Simulation summary

We ran scalar-relativistic LDA on an isolated pair of neutral C and Mo atoms (lowest electronic state found, head-on collision, by centre-of-mass energy) (remark: not checked against measurements) and found that its internuclear separation at closest approach for E = 1000 eV is 0.3994 angstrom and its internuclear separation at closest approach for E = 3000 eV is 0.2559 angstrom.

We ran scalar-relativistic CCSD(T) on a single gas-phase pair of neutral Ne and Hf atoms (lowest state found, head-on (180° c.m. scattering), c.m. energies) (remark: not checked against measurements; lacks spin-orbit coupling, which matters here) and found that its internuclear separation at closest approach for E = 1 eV is 2.099 angstrom, its internuclear separation at closest approach for E = 3 eV is 1.772 angstrom, its internuclear separation at closest approach for E = 10 eV is 1.468 angstrom and its internuclear separation at closest approach for E = 30 eV is 1.214 angstrom.

We ran scalar-relativistic r2SCAN on a single gas-phase pair of neutral Cr and Pd atoms (lowest state found, head-on (180° c.m. scattering), c.m. energies) (remark: not checked against measurements) and found that its internuclear separation at closest approach for E = 1000 eV is 0.600 angstrom and its internuclear separation at closest approach for E = 3000 eV is 0.4185 angstrom.

We ran scalar-relativistic PBE0 on a single gas-phase pair of neutral In and Pt atoms (lowest state found, head-on (180° c.m. scattering), c.m. energies) (remark: not checked against measurements; lacks spin-orbit coupling, which matters here) and found that its internuclear separation at closest approach for E = 1 eV is 1.935 angstrom, its internuclear separation at closest approach for E = 3 eV is 1.865 angstrom, its internuclear separation at closest approach for E = 10 eV is 1.715 angstrom, its internuclear separation at closest approach for E = 30 eV is 1.516 angstrom, its internuclear separation at closest approach for E = 100 eV is 1.254 angstrom and its internuclear separation at closest approach for E = 300 eV is 1.002 angstrom.